DFT results

PBEsol ΔSCF on r²SCAN+rVV10 geometries run on amorphous SiO₂ bearing 4.1 OH groups per square nanometer, surface O atom (bonded to Si, and to Al of the adsorbate; 0.3 Å below the adsorbate-free surface's top heavy atom) beside the adsorbed product of the step O-H* + AlCl3 → O-AlCl2* + HCl, θ = 0.69 nm⁻² (remark: its lab check passed, but had no case like this; one small patch, and a learned potential made the glass; the surface is metastable, as it has a lower form; the product may have lower forms) finished: O 1s BE (vs. E_vac of the adsorbate-free surface, one-point calibration to experiment) = 537.14 eV, O 1s core-level shift with respect to the substrate line = -1.02 eV
RPBE ΔSCF on r²SCAN+rVV10 geometries run on pristine RuAl (110) facet, O atom (bonded to C and Si, and to Ru of the surface) of intact adsorbed Si(OEt)4, θ = 1.00 nm⁻² (remark: its lab check passed, but had no case like this; at best metastable, as a reacted form is lower) finished: O 1s core-level binding energy relative to E_F (calibrated against one experimental peak) = 531.90 eV
r²SCAN ΔSCF on r²SCAN+rVV10 geometries run on pristine GaAs (110) facet, O atom (in O2; bonded to O, and to As and Ga of the surface) of reacted O3 (split into O2 (on As and Ga) and O (on Ga)), θ = 0.74 nm⁻² (remark: its lab check passed, but had no case like this; other products may be lower; less sure, as electrons probably drifted into a level that the hole pulls down) finished: O 1s BE (vs. E_vac of the adsorbate-free surface, one-point calibration to experiment) = 537.59 eV
r²SCAN ΔSCF on r²SCAN+rVV10 geometries run on Ru(0001) with one hcp-bound O atom per four top-layer Ru atoms (2×2 periodicity), O atom (in Cl3MoO; bonded to Mo) of reacted MoOCl4 (split into Cl3MoO (on O and Ru) and Cl (on Ru)), θ = 0.99 nm⁻² (remark: its lab check passed, but had no case like this; other products may be lower) finished: O 1s core-level binding energy relative to E_F (calibrated against one experimental peak) = 530.11 eV
PBEsol ΔSCF on r²SCAN+rVV10 geometries run on hydroxylated α-Al₂O₃(0001) surface with 15.3 bridging OH groups per nm², surface O atom (bonded to H and 2 Al, and to Al of the adsorbate; donating 2 H bonds to O; 0.2 Å above the adsorbate-free surface's top heavy atom) beside intact adsorbed AlEt3, θ = 0.73 nm⁻² (remark: its lab check passed, but had no case like this) finished: O 1s BE (vs. E_vac of the adsorbate-free surface, one-point calibration to experiment) = 536.29 eV, O 1s core-level shift with respect to the substrate line = 1.95 eV
PBEsol ΔSCF on r²SCAN+rVV10 geometries run on Si(100)-(2×1) slab with one OH at the same end of every dimer in a row and one H at the opposite end, O atom (in OH; bonded to H, and to Si of the surface; donating an H bond to O) of reacted H2O2 (split into 2 × OH (on Si)), θ = 0.85 nm⁻² (remark: other products may be lower) finished: O 1s BE (vs. E_vac of the adsorbate-free surface, one-point calibration to experiment) = 536.57 eV
RPBE ΔSCF on r²SCAN+rVV10 geometries run on adsorbate-free W(110), O atom (bonded to 3 W of the surface; one of 3 alike) of reacted O3 (split into 3 × O (on W)), θ = 0.88 nm⁻² (remark: its lab check passed, but had no case like this; other products may be lower) finished: O 1s core-level binding energy relative to E_F (calibrated against one experimental peak) = 530.58 eV
RPBE ΔSCF on r²SCAN+rVV10 geometries run on Mo(110)-(2×1) with 0.5 ML of O in threefold hollow sites, surface O atom (bonded to 3 Mo, and to Ta of the adsorbate; 0.1 Å above the adsorbate-free surface's top heavy atom; one of 2 alike) beside reacted TaCl5 (split into Cl4Ta (on Mo and O) and Cl (on Mo)), θ = 0.89 nm⁻² (remark: its lab check passed, but had no case like this; other products may be lower) finished: O 1s core-level binding energy relative to E_F (calibrated against one experimental peak) = 531.17 eV
r²SCAN ΔSCF on r²SCAN+rVV10 geometries run on bare bixbyite Y2O3(111), O atom (in ClMoO2; bonded to Mo) of reacted MoO2Cl2 (split into ClMoO2 (on O and Y) and Cl (on Y)), coverage 0.52 per nm² (remark: its lab check passed, but had no case like this; other products may be lower) finished: O 1s BE (vs. E_vac of the adsorbate-free surface, one-point calibration to experiment) = 535.51 eV, O 1s core-level shift with respect to the substrate line = 1.70 eV, O 1s CLS in the initial-state approximation, relative to the substrate peak = 1.86 eV, final-state contribution to the O 1s core-level shift relative to the substrate peak = -0.16 eV
HSE06 ΔSCF run on amorphous HfO2 on amorphous SiO2, mean line of the regular O atoms inside the amorphous SiO2 in a stack (remark: one small model of the interface; includes this model's interface dipole) finished: O 1s binding energy relative to the valence band maximum of amorphous HfO₂, calibrated to one measured peak = 529.28 eV
r²SCAN ΔSCF on r²SCAN+rVV10 geometries run on adsorbate-free Al(111), O atom (bonded to C) of intact adsorbed CO, θ = 0.91 nm⁻² (remark: its lab check passed, but had no case like this) finished: O 1s core-level binding energy relative to E_F (calibrated against one experimental peak) = 532.71 eV
PBEsol ΔSCF on r²SCAN+rVV10 geometries run on hydroxylated m-HfO₂(1̄11) slab with 2.3 singly coordinated and 2.3 bridge-bonded OH groups per nm² of surface, O atom (bonded to C and Si; one of 2 alike) of intact adsorbed Si(OEt)4, θ = 0.76 nm⁻² (remark: its lab check passed, but had no case like this) finished: O 1s BE (vs. E_vac of the adsorbate-free surface, one-point calibration to experiment) = 536.47 eV, O 1s core-level shift with respect to the substrate line = 1.12 eV
PBEsol ΔSCF on r²SCAN+rVV10 geometries run on GaN(10-10), with one NH2 on each top Ga and one H on each top N, O atom (in ClMoO2; bonded to Mo) of the adsorbed product of the step N-H* + MoO2Cl2 → N-MoO2Cl* + HCl, coverage 1.01 per nm² (remark: its lab check passed, but had no case like this; the product may have lower forms; less sure, as electrons probably drifted into a level that the hole pulls down) finished: O 1s BE (vs. E_vac of the adsorbate-free surface, one-point calibration to experiment) = 534.81 eV
HSE06 ΔSCF on r²SCAN+rVV10 geometries run on a-Si₃N₄ with 4.3 NH₂ sites and 4.3 NH sites per nm² of surface, O atom (in C2F3O2; bonded to C) of reacted CF3COOH (split into C2F3O2 (on Si) and H (on N)), θ = 0.86 nm⁻² (remark: its lab check passed, but had no case like this; one small patch, and a learned potential made the glass; the surface is metastable, as it has a lower form; other products may be lower; less sure, as electrons probably drifted into a level that the hole pulls down) finished: O 1s BE (vs. E_vac of the adsorbate-free surface, one-point calibration to experiment) = 537.11 eV
PBEsol ΔSCF on r²SCAN geometries run on metal-insulator-metal stack (amorphous HfO₂, Ti₃AlC(001) electrodes), O atom (bonded to 2 Hf at 2.00 to 2.03 Å and 1 Ti at 2.00 Å; 2.8 Å from the defect's centre; 2.0 Å into the amorphous HfO2 from the electrode's outer plane) at an O vacancy (1.8 Å into the amorphous HfO2 from the electrode's outer plane) in a stack (remark: atoms' shifts narrowly missed their lab check; one small model of the interface; the stack's own moments are left out; the oxide's binding energies are probably too high) finished: O 1s core-level binding energy referenced to E_F and calibrated against one experimental peak = 530.95 eV
LAK ΔSCF on r²SCAN geometries run on amorphous Al2O3 between Ru(0001) electrodes, O atom (bonded to 3 Al at 1.74 to 1.85 Å; 3.5 Å into the amorphous Al2O3 from the electrode's outer plane) in a stack (remark: atoms' shifts narrowly missed their lab check; one small model of the interface; the stack has a lower, rebuilt form; the oxide's binding energies are probably too high) finished: O 1s core-level binding energy referenced to E_F and calibrated against one experimental peak = 531.39 eV
RPBE ΔSCF on r²SCAN+rVV10 geometries run on clean NiSi(010) (Pnma setting, b the shortest axis), O atom (in C3NiO3; bonded to C; one of 3 alike) of reacted Ni(CO)4 (split into C3NiO3 (on Ni and Si) and CO (on Ni)), θ = 0.89 nm⁻² (remark: its lab check passed, but had no case like this; the thin slab distorts; the surface is metastable, as it has a lower form; other products may be lower) finished: O 1s core-level binding energy relative to E_F (calibrated against one experimental peak) = 532.77 eV
PBEsol ΔSCF on r²SCAN geometries run on metal-insulator-metal stack of monoclinic (010) HfO₂ with (001) TiN electrodes, O atom (bonded to 4 Hf at 2.13 to 2.46 Å and 1 Ti at 2.30 Å; 2.2 Å into the monoclinic HfO2(010) from the electrode's outer plane) in a stack (remark: atoms' shifts narrowly missed their lab check; one small model of the interface; the stack has a lower, rebuilt form; the oxide's binding energies are probably too high) finished: O 1s core-level binding energy referenced to E_F and calibrated against one experimental peak = 531.85 eV
r²SCAN ΔSCF on r²SCAN+rVV10 geometries run on bare AlN(10-10), O atom (bonded to Mo) of intact adsorbed MoO2Cl2, coverage 1.08 per nm² (remark: its lab check passed, but had no case like this; partly dissociated, with a bond stretched by over 18%; at best metastable, as a reacted form is lower; less sure, as electrons probably drifted into a level that the hole pulls down) finished: O 1s BE (vs. E_vac of the adsorbate-free surface, one-point calibration to experiment) = 536.25 eV
HSE06 ΔSCF on HSE06+D3(BJ) geometries run on a-Al₂O₃ on SnO(001), mean line of the regular O atoms inside the amorphous Al2O3 in a stack (remark: one small model of the interface; includes this model's interface dipole) finished: binding energy E_b of oxygen 1s electrons from the top of the SnO valence band, anchored to one experimental line = 531.65 eV
PBEsol ΔSCF on r²SCAN+rVV10 geometries run on bare β-Ga2O3(010), surface O atom (bonded to H and 2 Ga; donating an H bond to O; 0.2 Å below the adsorbate-free surface's top heavy atom) beside reacted hexafluoroacetylacetone (enol) (split into C5HF6O2 (on Ga and O) and H (on O)), coverage 0.73 per nm² (remark: its lab check passed, but had no case like this; the surface is metastable, as it has a lower form; other products may be lower) finished: O 1s BE (vs. E_vac of the adsorbate-free surface, one-point calibration to experiment) = 537.71 eV, O 1s core-level shift with respect to the substrate line = 1.29 eV
PBEsol ΔSCF on r²SCAN geometries run on orthorhombic Hf₀.₅Zr₀.₅O₂ sandwiched between two TiN(111) electrodes with 5.6 extra O/nm², O atom (bonded to 3 Ti at 2.05 to 2.36 Å and 1 Hf at 2.08 Å; 2.1 Å from the defect's centre; 1.3 Å outside the electrode's outer plane that the polarization points towards) at interstitial H (2.5 Å into the orthorhombic Hf0.5Zr0.5O2 from the electrode's outer plane that the polarization points towards) in a stack (remark: atoms' shifts narrowly missed their lab check; one small model of the interface; the oxide has a head-to-head domain wall; the oxide's binding energies are probably too high) finished: O 1s core-level binding energy referenced to E_F and calibrated against one experimental peak = 531.49 eV
PBEsol ΔSCF on r²SCAN+rVV10 geometries run on hydroxylated monoclinic ZrO₂(1̄11) surface (4.5 bridging OH/nm²), surface O atom (bonded to 3 Zr, and to Hf of the adsorbate; 1.1 Å below the adsorbate-free surface's top heavy atom) beside the adsorbed product of the step O-H* + HfCl4 → O-HfCl3* + HCl, θ = 0.75 nm⁻² (remark: its lab check passed, but had no case like this; the product may have lower forms) finished: O 1s BE (vs. E_vac of the adsorbate-free surface, one-point calibration to experiment) = 534.63 eV, O 1s core-level shift with respect to the substrate line = -0.20 eV
HSE06 ΔSCF on r²SCAN+rVV10 geometries run on bare, unpassivated amorphous InGaZnO₄, surface O atom (bonded to Ga, Zn and In, and to Zr of the adsorbate; 1.7 Å below the adsorbate-free surface's top heavy atom) beside intact adsorbed Zr(NMe2)4, θ = 0.86 nm⁻² (remark: its lab check passed, but had no case like this; one small patch, and a learned potential made the glass; partly dissociated, with a bond stretched by over 18%) finished: O 1s BE (vs. E_vac of the adsorbate-free surface, one-point calibration to experiment) = 535.96 eV, O 1s core-level shift with respect to the substrate line = -0.09 eV
r²SCAN ΔSCF run on monoclinic HfO2(010) between Pt(111) electrodes, O atom (bonded to 2 Hf at 2.00 to 2.06 Å and 1 Pt at 2.07 Å; 2.0 Å into the monoclinic HfO2(010) from the electrode's outer plane) in a stack (remark: atoms' shifts narrowly missed their lab check; one small model of the interface; the oxide's binding energies are probably too high) finished: O 1s core-level binding energy referenced to E_F and calibrated against one experimental peak = 529.81 eV
PBEsol ΔSCF on r²SCAN+rVV10 geometries run on adsorbate-free Rh(111), O atom (in C2CoNO3; bonded to N) of reacted Co(CO)3(NO) (split into C2CoNO3 (on Rh) and CO (on Rh)), θ = 1.01 nm⁻² (remark: its lab check passed, but had no case like this; other products may be lower; a charge-transfer final state, so the main line may lie higher) finished: O 1s core-level binding energy relative to E_F (calibrated against one experimental peak) = 532.42 eV
RPBE ΔSCF on r²SCAN+rVV10 geometries run on pristine NiAl (110) facet, O atom (in C5CrO5; bonded to C; one of 4 alike) of reacted Cr(CO)6 (split into C5CrO5 (on Al and Ni) and CO (on Ni)), θ = 1.08 nm⁻² (remark: its lab check passed, but had no case like this; other products may be lower) finished: O 1s core-level binding energy relative to E_F (calibrated against one experimental peak) = 531.87 eV
HSE06 ΔSCF on r²SCAN+rVV10 geometries run on 4H-SiC(0001), with one H on each top Si atom, O atom (in H2O, which has no bond to the surface; bonded to 2 H; accepting an H bond from O) of reacted H2O2 (split into OH (with H from the slab, on Si) and H2O (with no bond to the surface)), coverage 1.02 per nm² (remark: other products may be lower) finished: O 1s BE (vs. E_vac of the adsorbate-free surface, one-point calibration to experiment) = 539.26 eV
HSE06 ΔSCF run on a-HfO₂/a-Al₂O₃ stack, mean line of the regular O atoms inside the amorphous HfO2 in a stack (remark: one small model of the interface) finished: O 1s binding energy relative to the valence band maximum of amorphous HfO₂, calibrated to one measured peak = 527.45 eV
HSE06 ΔSCF on r²SCAN+rVV10 geometries run on Ge(100)-(2×1) slab with one OH at the same end of every dimer in a row and one H at the opposite end, surface O atom (bonded to Ge, and to B of the adsorbate; level with the adsorbate-free surface's top heavy atom) beside the adsorbed product of the step O-H* + BCl3 → O-BCl2* + HCl, θ = 0.78 nm⁻² (remark: its lab check passed, but had no case like this; the product may have lower forms) finished: O 1s BE (vs. E_vac of the adsorbate-free surface, one-point calibration to experiment) = 536.38 eV
RPBE ΔSCF on r²SCAN+rVV10 geometries run on Ir(111), with a quarter layer of O in fcc hollows (2×2), surface O atom (bonded to Ir, and to C of the adsorbate; 0.8 Å above the adsorbate-free surface's top heavy atom) beside intact adsorbed pyrrole, coverage 0.98 per nm² (remark: its lab check passed, but had no case like this; a bond of the surface opens) finished: O 1s core-level binding energy relative to E_F (calibrated against one experimental peak) = 530.16 eV
PBEsol ΔSCF on r²SCAN+rVV10 geometries run on gaseous triethoxoaluminium (Al(OEt)3), O atom (bonded to C and Al; one of 3 alike), isolated molecule (remark: its lab check passed, but lacked some of these elements) finished: O 1s ionization potential (IP, relative to vacuum, aligned to one experimental line) = 537.33 eV, E_B(O 1s) − E_B(O 1s of O bonded to 2 H in gas-phase H₂O) = -2.57 eV